{"formula": "La₈RhPt₂", "sg": "C2/m", "xc": "r2SCAN", "magnetisation [T]": 0.035, "spin polarisation at Fermi level [%]": 8}
{"formula": "LaNi₂Ir", "sg": "R3̄m", "xc": "r2SCAN", "field gradient Vzz (La) [×10²¹ V/m²]": -12.7, "field gradient's asymmetry (La)": 0.00, "quadrupole coupling size (La) [MHz]": 63.1, "highest NQR line (La) [MHz]": 13.5, "field gradient Vzz (Ni) [×10²¹ V/m²]": -0.58, "field gradient's asymmetry (Ni)": 0.00}
{"formula": "Cs₂VBr₄", "sg": "I4/mmm", "xc": "r2SCAN+U+rVV10", "hole mass (in the ab plane) [m_e]": 6.7}
{"formula": "In₂VF₄", "sg": "Pbam", "xc": "r2SCAN+U", "plasma frequency [eV]": 0.38, "rms Fermi velocity [×10⁵ m/s]": 2.34, "resistivity times mean free path [×10⁻¹⁶ Ω m²]": 887, "lowest plasma frequency [eV]": 0.16, "highest plasma frequency [eV]": 0.62, "resistivity times mean free path along best axis [×10⁻¹⁶ Ω m²]": 360}
{"formula": "Zn₆Ga₈Sn", "sg": "R3̄", "case": "119Sn Mössbauer resonance", "xc": "r2SCAN", "isomer shift against CaSnO3 or SnO2 (Sn) [mm/s]": 2.93, "quadrupole splitting (Sn) [mm/s]": 0.44, "field gradient Vzz (Sn) [×10²¹ V/m²]": -5.29, "field gradient's asymmetry (Sn)": 0.00}
{"formula": "Mo5Cr", "sg": "Cmmm", "xc": "r2SCAN", "electrons per atom (filled shells, Mo 4d)": 5.2, "band centre from the Fermi level (filled shells, Mo 4d) [eV]": -2.96, "electrons per atom (filled shells, Cr 3d)": 5.0, "band centre from the Fermi level (filled shells, Cr 3d) [eV]": -2.22}
{"formula": "Sc2S3", "sg": "P-3m1", "xc": "r2SCAN+rVV10", "electron density of states mass [m_e]": 2.2, "effective density of conduction states at 300 K [per cm³]": 8e+19, "distance to the next conduction band [eV]": 1.09, "hole mass [m_e]": 0.95, "hole density of states mass [m_e]": 3.1, "effective density of valence states at 300 K [per cm³]": 1.4e+20}
{"formula": "Au₅Zn₆Ga", "sg": "Cmmm", "xc": "r2SCAN", "plasma frequency [eV]": 7.46, "rms Fermi velocity [×10⁵ m/s]": 12.2, "resistivity times mean free path [×10⁻¹⁶ Ω m²]": 11.2, "lowest plasma frequency [eV]": 7.11, "highest plasma frequency [eV]": 7.70, "resistivity times mean free path along best axis [×10⁻¹⁶ Ω m²]": 10.5}
{"formula": "BaRhIn₂", "sg": "Cmcm", "xc": "r2SCAN", "remark": "metallic, and in good metals electrons carry most of the heat", "electronic thermal conductivity by Wiedemann Franz at 300 K [W/(m K)]": 24, "bulk over shear modulus": 1.95, "longitudinal sound speed [km/s]": 3.27, "transverse sound speed [km/s]": 1.80, "mean sound speed [km/s]": 2.01, "Debye temperature [K]": 202, "minimum lattice thermal conductivity [W/(m K)]": 0.43}
{"formula": "YCrSnO6", "sg": "Cc", "xc": "r2SCAN+U", "mean Bader basin volume (Y) [Å³]": 12.9, "mean Bader basin volume (Cr) [Å³]": 6.3, "mean Bader basin volume (Sn) [Å³]": 9.9, "mean Bader basin volume (O) [Å³]": 13.6}
{"formula": "Zr₄C₂SbTe", "sg": "P6̄m2", "xc": "r2SCAN", "elastic constant (C11) [GPa]": 210, "elastic constant (C12) [GPa]": 114, "elastic constant (C13) [GPa]": 98.7, "elastic constant (C33) [GPa]": 255, "elastic constant (C44) [GPa]": 112}
{"formula": "BaSrIn₂Ge₂", "sg": "P3̄m1", "xc": "r2SCAN", "interband ε2 (0.5 eV)": 5.8, "interband ε2 (0.75 eV)": 7.6, "interband ε2 (1 eV)": 6.2, "interband ε2 (1.25 eV)": 6.6, "interband ε2 (1.5 eV)": 12, "interband ε2 (2 eV)": 15}
{"formula": "C₈H₉Cl₂NO₄", "sg": "P1̄", "xc": "r2SCAN+SOC", "valence spin splitting [meV]": 0.00, "valence spin splitting coefficient α [eV Å]": 0.00, "conduction spin splitting [meV]": 0.00, "conduction spin splitting coefficient α [eV Å]": 0.00}
{"formula": "Sr₂AuZnN", "sg": "P2₁/m", "xc": "r2SCAN", "mean interband ε2 from 800 to 2500 nm": 17}
{"formula": "Ta₂Mo", "sg": "Cmcm", "xc": "r2SCAN", "resistivity times mean free path along worst axis [×10⁻¹⁶ Ω m²]": 11.1}
{"formula": "YRhPdGe2", "sg": "I-4m2", "xc": "r2SCAN", "elastic constant (C11) [GPa]": 185, "elastic constant (C12) [GPa]": 81.2, "elastic constant (C13) [GPa]": 119, "elastic constant (C33) [GPa]": 207, "elastic constant (C44) [GPa]": 58.3, "elastic constant (C66) [GPa]": 36.7}